We ran B3LYP-D4/C-PCM on the aqueous OH⁻ cleavage transition state of the Sn-O bond in the SnF3-OSn(OH)3 cluster model of SnO2 (3 further explicit waters, etchant at 1 mol/L, hydrolysis; at this point: Sn-O breaks) and found that its Sn–O distance to the leaving group is 3.352 angstrom and its imaginary-mode frequency νi (magnitude) is 51 cm⁻¹.
We ran optB88-vdW on rev-vdW-DF2 geometries on an ordered monolayer of the sulfonic acid C6H6O3S (R-SO3H → RSO3* + ½ H2, R = phenyl) on clean Cu(100) (5.26 molecules per nm², 2 per cell) (remark: not checked against measurements) and found that its monolayer formation energy per molecule from the uncoated substrate and the vapor (negative values favorable) is -1.65 eV.
We ran TASK on r2SCAN geometries on AlSb:Mg (F-43m, N_Mg = 5.4×10²⁰ cm⁻³, 3.12% of Al sites) (periodic array of neutral dopants, at the undoped r2SCAN+rVV10 lattice, no spin-orbit coupling) (remark: not checked against measurements) and found that its Fermi energy below the valence band edge for jellium doping of the pure host to the same hole density is 0.181 eV.
When Cl_i in amorphous InGaZnO4 generated with a cooling rate of 3 K/ps (at a site where it rests at charge -1 as a chloride ion, with Cl bonded to Ga at 2.41 Å, Zn at 2.42 Å, Fermi level at the conduction band minimum, against ½Cl2) is calculated with DD-PBE0 (remark: a learned potential made the glass; not checked against measurements; one site in one model; includes a lasting rearrangement of the glass), the defect formation energy E^f[X^q] for q = -1 is -1.37 eV.
We ran r2SCAN with HSE06 band edges on Mn at the Bi position (Mn_Bi) in ferroelectric strontium bismuth tantalate (remark: less sure for a partly filled d or f shell; the host's gap is unsure; this method missed its lab check) and found that its charge-state transition level (4+/3+) referenced to the VBM is 0.82 eV, its charge-state transition level (4+/3+) under the CBM is 2.94 eV, its charge-state transition level (3+/1+) referenced to the VBM is 1.04 eV, its charge-state transition level (3+/1+) under the CBM is 2.72 eV, its charge-state transition level (1+/0) referenced to the VBM is 1.49 eV and its charge-state transition level (1+/0) under the CBM is 2.27 eV.
We ran PBE0-D3(BJ)//ωB97X-D3(BJ) on the protolytic elimination of C2H6 from Al(C2H5)2F + HF to form Al(C2H5)F2 in the gas phase and found that its heat of reaction ΔH at 298 K is -187.9 kJ mol⁻¹.
When the gas-phase oxidative addition of GeH4 to MoCl4 to form MoH(GeH3)Cl4 is calculated with ωB97M-V//ωB97X-D3(BJ), the κ_Eck at 100 °C for the highest TS along the path on the singlet PES is 1, the κ_Eck at 200 °C for the highest TS along the path on the singlet PES is 1, the κ_Eck at 300 °C for the highest TS along the path on the singlet PES is 1 and the κ_Eck at 400 °C for the highest TS along the path on the singlet PES is 1.
We ran r2SCAN with semicore states on an O atom (bonded to 2 Ga and 1 Zn at 1.82 to 2.00 Å) in amorphous gallium-zinc oxide (1:2 Ga:Zn) (defect-free, quenched sample 3) (remark: such values missed their lab check; a learned potential made the glass) and found that its ¹⁷O quadrupolar coupling constant C_Q is 5.78 MHz.
We ran r2SCAN+rVV10 on the band of the Mo-F stretch of F bonded to Al and Mo (the 2nd highest in wavenumber of 3 such; one mode per cell) at the reacting site after the step MoF6 → MoF5* + F* on bare Al(111) (1.1 nm² cell) (remark: not checked against measurements; the product may have lower forms) and found that its per-cell infrared absorption intensity for light polarized normal to the surface is 0.1 km/mol.
When a Ge dangling bond (backed by three Ge) with added OH near the GeO2/Ge(001) interface (0.8 Å into the Ge from interface 1) is calculated with DFT (r2SCAN) (remark: one site in one model; this method missed its lab check), the relaxed O-H bond length, charge 0 is 0.981 angstrom, the harmonic O-H stretch wavenumber, charge state 0 is 3341 cm⁻¹, the anharmonic ν̃(O–H) stretch, charge state 0 is 3013 cm⁻¹, the harmonic O–deuterium stretch wavenumber, q = 0 is 2432 cm⁻¹ and the anharmonic O-D stretching frequency, charge state 0 is 2261 cm⁻¹.
When the homogeneous gas reaction in which SnH(CH3)3 and BH3 swap ligands to yield SnH2(CH3)2 and BH2CH3 is calculated with ωB97X-D3(BJ), the ΔS‡(298 K, 1 bar) relative to separated reactants on the singlet surface is -144.5 J/(mol K) and the ΔZPE‡ (singlet, relative to separated reactants) is 13.3 kJ mol⁻¹.
We ran r2SCAN-D4/SMD//B3LYP-D4 with 12 explicit outer waters on the formation of [Sb(C6H4O7)(H2O)2]⁻ and 2 H2O from [Sb(OH)4]⁻ and C6H8O7 in water (ligand, in any protonation state: citrate) (remark: not checked against measurements, and ωB97M-V/SMD's mean absolute error on binding constants is 2.5 log units) and found that its log K value for the reaction at 25 °C is 11.0.